{"compound": "Cs3KNa2As2", "space_group": "C2/m", "method": "SCAN", "remark": "doubtful: it includes the strain energy of another functional's geometry", "energy of mixing ΔE_mix (reference states: Cs₃Na₃As₂ and Cs₃K₃As₂, both in space group R3̄m) [meV per atom]": -11.55}
{"compound": "orthorhombic Ag₇Cu", "space_group": "Cmmm", "system": "(1 0 0) facet, 15.5 Å thin film", "method": "optPBE-vdW", "remark": "doubtful: it includes the strain energy of another functional's geometry", "specific surface energy [J/m^2]": 1.0}
{"compound": "orthorhombic O₄TaTi", "space_group": "Cmm2", "system": "Pt substitutional on Ti (site 2 of 3), 1 of 6 replaced", "method": "PET-OMat-S (machine-learned potential)", "ΔE_sub [eV]": 6.1}
{"compound": "tetragonal AlNNiSc", "space_group": "P4/nmm", "method": "PET-OMat-S (machine-learned potential)", "GH [GPa]": 59.10, "E_Hill [GPa]": 155.1, "stiffness matrix element C11 [GPa]": 176.0, "stiffness matrix element C12 [GPa]": 121.7, "stiffness matrix element C13 [GPa]": 102.3, "stiffness matrix element C33 [GPa]": 237.6}
{"compound": "D019 Ti3In", "space_group": "P63/mmc", "system": "Si substituting for In, 1 in 6", "method": "OFR2", "DOS near EF (about ±0.4 eV) [states/eV per atom]": 1.097}
{"compound": "spinel C₄HgN₄Rb₂", "system": "P substitutional on C, 1 of 16 replaced", "method": "vdW-DF-cx", "M_tot per cell [Bohr magnetons]": 1, "largest atomic spin magnetic moment [Bohr magnetons]": 0.386}
{"compound": "tetragonal Al₅RhRu₄", "space_group": "P4/mmm", "system": "Co substitutional on Ru (site 1 of 2), 1 of 16 replaced", "method": "r2SCAN meta-GGA", "lattice parameter a [angstrom]": 2.973, "lattice parameter c [angstrom]": 14.88, "mean distance between the dopant and its 8 nearest neighbours [angstrom]": 2.540, "relative change in mean atomic volume [%]": -0.652}
{"compound": "CuO2Br", "space_group": "R-3m", "system": "(11-20) surface, 4.7 Å film", "method": "r2SCAN meta-GGA", "magnetic moment [μB/atom]": 0.2}
{"compound": "orthorhombic CaCu₄La₂Si₄", "space_group": "Immm", "system": "neutral vacant Si site (3-fold site), 33-atom supercell", "method": "DFT (PBEsol)", "DOS near EF (about ±0.4 eV) [states/eV per atom]": 0.483}
{"compound": "TaNbN", "space_group": "P-3m1", "system": "(10-10) surface, 10.7 Å film", "method": "r2SCAN meta-GGA", "specific surface energy [J/m^2]": 3.1}
{"compound": "tetragonal AsFe₂PSr", "space_group": "I4mm", "system": "Ga substitutional on As, 1 of 5 replaced", "method": "r2SCAN meta-GGA", "DOS near EF (about ±0.4 eV) [states/eV per atom]": 0.676}
{"compound": "wurtzite SZn", "space_group": "P6₃mc", "system": "Ru substitutional on Zn, 1 of 18 replaced", "method": "r2SCAN meta-GGA", "lattice parameter a [angstrom]": 3.800, "lattice parameter c [angstrom]": 6.274, "relative change in mean atomic volume [%]": 0.131}
{"compound": "tetragonal Al₄Nb₂Y", "space_group": "I4/mmm", "system": "neutral Al antisite on the Nb site, 28-atom host supercell, chemical potentials taken from the elemental phases", "method": "PET-MAD-S 1.6 (machine-learned potential)", "E_form [eV]": 0.3}
{"compound": "hexagonal CuZn₁₅", "space_group": "P6̄m2", "system": "neutral vacant Zn site (site 3 of 5), 48-atom supercell", "method": "SOGGA", "DOS near EF (about ±0.4 eV) [states/eV per atom]": 0.199}
{"compound": "hexagonal NiO₂", "space_group": "P6₃mc", "system": "two-dimensional structure, 2 layers thick", "method": "optPBE-vdW", "ionisation energy [eV]": 8.3}
{"compound": "tetragonal AgF₄K", "space_group": "I4/mcm", "system": "Hg substitutional on Ag, 1 of 4 replaced", "method": "DD-RSH-CAM", "calculated gap between the highest occupied and lowest unoccupied levels [eV]": 6.207, "M_tot per cell [Bohr magnetons]": 1, "largest atomic spin magnetic moment [Bohr magnetons]": 0.276}
{"compound": "FeMn2Co3Pt4", "space_group": "Amm2", "method": "r2SCAN meta-GGA", "V/N [Å³/atom]": 14}
{"compound": "cubic Ba₂FeLaO₆", "space_group": "Fm3̄m", "method": "r2SCAN meta-GGA", "remark": "not the ground state", "GH [GPa]": 58.57, "E_Hill [GPa]": 153.6, "stiffness matrix element C11 [GPa]": 255.1, "stiffness matrix element C12 [GPa]": 76.32, "stiffness matrix element C44 [GPa]": 43.84, "largest atomic spin magnetic moment [Bohr magnetons]": 2.655}
{"compound": "WMo2Ga", "space_group": "P42/mmc", "method": "DFT (PBEsol)", "Debye temperature from elastic wave velocities [K]": 442.4}
{"compound": "AsMnS₄", "system": "neutral vacant Mn site in a sheet, 36-atom host supercell, chemical potentials taken from the elemental phases", "method": "r2SCAN meta-GGA", "E_form [eV]": 5.4}
{"compound": "Sr2Ca2MgZn3", "space_group": "Fmmm", "method": "MS-B86bl", "DOS near EF (about ±0.4 eV) [states/eV per atom]": 0.766}
{"compound": "tetragonal BiZr₈", "space_group": "I4/mmm", "system": "(0 0 1) facet, 8.4 Å thin film", "method": "SOGGA", "remark": "doubtful: it includes the strain energy of another functional's geometry", "specific surface energy [J/m^2]": 1.7}
{"compound": "tetragonal MgO₄Sn₃", "space_group": "I4mm", "method": "rev-vdW-DF2", "calculated bandgap energy [eV]": 1.2}
{"compound": "tetragonal CuGa₆La", "space_group": "P4/mmm", "method": "r2SCAN meta-GGA", "DOS near EF (about ±0.4 eV) [states/eV per atom]": 0.245}